DFT results

tetragonal MnAl [P4/mmm], under 5 GPa pressure by DFT-PBEsol (remark: without LO-TO splitting) → highest optical phonon frequency at Γ 367 cm⁻¹